ωB97X-D3(BJ) gives gaseous WOBr2⁻ (doublet, anion of: dibromooxotungsten) a Hirshfeld charge q(W) of 0.04 e, a Hirshfeld charge q(O) of -0.39 e, a partial charge per Br atom (Hirshfeld) of -0.32 e, a Hirshfeld spin population on the W atom of 0.89, a Hirshfeld spin population on the O atom of -0.02 and a Hirshfeld atomic spin population of each Br of 0.07.

ωB97X-D3(BJ) gives gaseous WF5(SMe)⁺ (doublet, cation of: pentafluoro(methanethiolato)tungsten) a Hirshfeld charge q(W) of 1.03 e, a lowest Hirshfeld partial charge on any F atom of -0.11 e, a max. Hirshfeld charge on one F atom of -0.07 e, a Hirshfeld charge on the methanethiolato ligand of 0.48 e, a Hirshfeld spin population on the W atom of 0.02 and a lowest spin population on an individual fluorine atom from Hirshfeld analysis of -0.01.

ωB97X-D3(BJ) gives gaseous WF2(OH)⁺ (singlet, cation of: difluoro(hydroxo)tungsten) (remark: a ground state's spin is unsure) a Hirshfeld charge q(W) of 1.04 e, a partial charge per F atom (Hirshfeld) of -0.08 e and a q_Hirshfeld(OH) of 0.11 e.

ωB97X-D3(BJ) gives gaseous WCp⁺ (quintet, cation of: (cyclopentadienyl)tungsten) (remark: a ground state's spin is unsure; the ion may have a lower form) a Hirshfeld charge q(W) of 0.61 e, a Hirshfeld charge of the cyclopentadienyl ligand of 0.39 e, a Hirshfeld spin population on the W atom of 3.66 and a Hirshfeld spin population of the cyclopentadienyl (Cp) group of 0.33.

ωB97X-D3(BJ) predicts that gaseous WF5(OSiMe3) (name: pentafluoro(trimethylsiloxo)tungsten) has a Hirshfeld charge q(W) of 0.95 e, a partial charge per F atom (Hirshfeld) of -0.19 e and a Hirshfeld charge on the trimethylsiloxo ligand of 0.03 e.

ωB97X-D3(BJ) gives gaseous WO2(OiPr)2⁺ (doublet, cation of: diisopropoxodioxotungsten) a Hirshfeld charge q(W) of 1.01 e, a lowest partial atomic charge (Hirshfeld) on a lone oxygen attached to the central tungsten of -0.22 e, a maximum Hirshfeld charge q of an individual terminal O on the central W atom of -0.09 e, a Hirshfeld charge on each isopropoxo ligand of 0.15 e, a Hirshfeld spin population on the W atom of -0.04 and a minimum Hirshfeld spin population ρs among O atoms bonded only to the central W of 0.16.

ωB97X-D3(BJ) predicts that gaseous WO2(NH2) (name: amidodioxotungsten) has a Hirshfeld charge q(W) of 0.75 e, a partial charge per O atom (Hirshfeld) of -0.37 e, a Hirshfeld charge of the amido ligand of -0.02 e, a Hirshfeld spin population on the W atom of 0.98, a Hirshfeld atomic spin population of each O of 0.01 and a Hirshfeld spin population of the amido group of 0.01.

ωB97X-D3(BJ) predicts that gaseous W(PF3)2⁻ (doublet, anion of: bis(trifluorophosphine)tungsten) has a Hirshfeld charge q(W) of -0.20 e, a Hirshfeld charge on each trifluorophosphine ligand of -0.40 e, a Hirshfeld spin population on the W atom of 1.03 and a Hirshfeld spin population on each trifluorophosphine ligand of -0.01.

ωB97X-D3(BJ) predicts that gaseous W(CO)3(NH3)⁺ (doublet, cation of: amminetricarbonyltungsten) has a Hirshfeld charge q(W) of 0.49 e, an algebraically smallest Hirshfeld charge of an individual carbon monoxide ligand of 0.00 e, a most positive Hirshfeld charge on a single CO ligand of 0.09 e, a Hirshfeld charge of the ammine ligand of 0.40 e, a Hirshfeld spin population on the W atom of 0.69 and a minimum Hirshfeld spin population on a single CO ligand of 0.06.

ωB97X-D3(BJ) predicts that gaseous WCl(NH2) (name: amidochlorotungsten) (remark: a ground state's spin is unsure) has a Hirshfeld charge q(W) of 0.34 e, a Hirshfeld charge q(Cl) of -0.25 e, a Hirshfeld charge of the amido ligand of -0.10 e, a Hirshfeld spin population on the W atom of 3.78, a Hirshfeld spin population on the Cl atom of 0.13 and a Hirshfeld spin population of the amido group of 0.10.

ωB97X-D3(BJ) predicts that gaseous WCl5(OH)⁺ (doublet, cation of: pentachloro(hydroxo)tungsten) has a Hirshfeld charge q(W) of 0.66 e, a lowest Hirshfeld partial charge on any Cl atom of 0.00 e, a max. Hirshfeld charge on one Cl atom of 0.08 e, a q_Hirshfeld(OH) of 0.05 e, a Hirshfeld spin population on the W atom of 0.01 and a lowest spin population on an individual chlorine atom from Hirshfeld analysis of 0.00.

ωB97X-D3(BJ) gives gaseous WCl5(PMe3)⁻ (triplet, anion of: pentachloro(trimethylphosphine)tungsten) a Hirshfeld charge q(W) of 0.28 e, a lowest Hirshfeld partial charge on any Cl atom of -0.35 e, a max. Hirshfeld charge on one Cl atom of -0.26 e, a Hirshfeld charge on the trimethylphosphine ligand of 0.12 e, a Hirshfeld spin population on the W atom of 1.50 and a lowest spin population on an individual chlorine atom from Hirshfeld analysis of 0.07.

ωB97X-D3(BJ) predicts that gaseous WHF4⁻ (triplet, anion of: tetrafluorohydridotungsten) has a Hirshfeld charge q(W) of 0.42 e, a Hirshfeld charge q(H) of -0.12 e, a partial charge per F atom (Hirshfeld) of -0.33 e, a Hirshfeld spin population on the W atom of 1.67, a Hirshfeld spin population on the H atom of 0.04 and a Hirshfeld atomic spin population of each F of 0.07.

ωB97X-D3(BJ) predicts that gaseous WF4(NH2) (name: amidotetrafluorotungsten) has a Hirshfeld charge q(W) of 0.84 e, a lowest Hirshfeld partial charge on any F atom of -0.25 e, a max. Hirshfeld charge on one F atom of -0.18 e, a Hirshfeld charge of the amido ligand of 0.02 e, a Hirshfeld spin population on the W atom of 0.78 and a lowest spin population on an individual fluorine atom from Hirshfeld analysis of 0.01.

ωB97X-D3(BJ) predicts that gaseous W(NH2)2⁺ (quartet, cation of: diamidotungsten) has a Hirshfeld charge q(W) of 0.81 e, a q_Hirshfeld per amido ligand of 0.10 e, a Hirshfeld spin population on the W atom of 2.91 and a net Hirshfeld spin per NH2 fragment of 0.04.

ωB97X-D3(BJ) gives gaseous W(NH3)⁺ (sextet, cation of: amminetungsten) a Hirshfeld charge q(W) of 0.57 e, a Hirshfeld charge of the ammine ligand of 0.43 e, a Hirshfeld spin population on the W atom of 4.87 and a spin population on the ammine ligand from Hirshfeld analysis of 0.13.

ωB97X-D3(BJ) predicts that gaseous WO(NH2)⁺ (triplet, cation of: amidooxotungsten) (remark: a ground state's spin is unsure) has a Hirshfeld charge q(W) of 1.07 e, a Hirshfeld charge q(O) of -0.19 e, a Hirshfeld charge of the amido ligand of 0.12 e, a Hirshfeld spin population on the W atom of 1.95, a Hirshfeld spin population on the O atom of -0.02 and a Hirshfeld spin population of the amido group of 0.07.

ωB97X-D3(BJ) gives gaseous W(C6H6)(CO)2⁻ (doublet, anion of: (benzene)dicarbonyltungsten) a Hirshfeld charge q(W) of 0.07 e, a Hirshfeld charge on the benzene ligand of -0.47 e, a sum of the C and O Hirshfeld charges in each carbonyl ligand of -0.30 e, a Hirshfeld spin population on the W atom of 0.43, a Hirshfeld spin population on the benzene ligand of -0.10 and a Hirshfeld spin per CO of 0.33.

ωB97X-D3(BJ) predicts that gaseous W(CO)2(NH3)⁻ (doublet, anion of: amminedicarbonyltungsten) has a Hirshfeld charge q(W) of -0.27 e, a sum of the C and O Hirshfeld charges in each carbonyl ligand of -0.46 e, a Hirshfeld charge of the ammine ligand of 0.19 e, a Hirshfeld spin population on the W atom of 0.89, a Hirshfeld spin per CO of 0.00 and a spin population on the ammine ligand from Hirshfeld analysis of 0.10.

ωB97X-D3(BJ) predicts that gaseous WO⁻ (quartet, anion of: tungsten monoxide) has a Hirshfeld charge q(W) of -0.54 e, a Hirshfeld charge q(O) of -0.46 e, a Hirshfeld spin population on the W atom of 2.98 and a Hirshfeld spin population on the O atom of 0.02.

ωB97X-D3(BJ) gives gaseous W(OH)2⁺ (quartet, cation of: dihydroxotungsten) a Hirshfeld charge q(W) of 0.94 e, a net Hirshfeld charge per coordinated OH group of 0.03 e, a Hirshfeld spin population on the W atom of 3.00 and a spin population on each coordinated hydroxide from Hirshfeld analysis of 0.00.

ωB97X-D3(BJ) predicts that gaseous WH2F2⁻ (quartet, anion of: difluorodihydridotungsten) (remark: a ground state's spin is unsure) has a Hirshfeld charge q(W) of 0.10 e, a partial charge per H atom (Hirshfeld) of -0.20 e, a partial charge per F atom (Hirshfeld) of -0.35 e, a Hirshfeld spin population on the W atom of 2.70, a Hirshfeld atomic spin population of each H of 0.06 and a Hirshfeld atomic spin population of each F of 0.09.

ωB97X-D3(BJ) predicts that gaseous W(C2Me2)(CO)4⁺ (doublet, cation of: (2-butyne)tetracarbonyltungsten) has a Hirshfeld charge q(W) of 0.29 e, a Hirshfeld charge on the 2-butyne ligand of 0.18 e, an algebraically smallest Hirshfeld charge of an individual carbon monoxide ligand of 0.12 e, a most positive Hirshfeld charge on a single CO ligand of 0.14 e, a Hirshfeld spin population on the W atom of 0.55 and a Hirshfeld spin population on the 2-butyne ligand of 0.02.

ωB97X-D3(BJ) gives gaseous W(CO)5(CNMe) (name: pentacarbonyl(methyl isocyanide)tungsten) a Hirshfeld charge q(W) of 0.00 e, an algebraically smallest Hirshfeld charge of an individual carbon monoxide ligand of -0.06 e, a most positive Hirshfeld charge on a single CO ligand of -0.03 e and a Hirshfeld charge on the methyl isocyanide ligand of 0.17 e.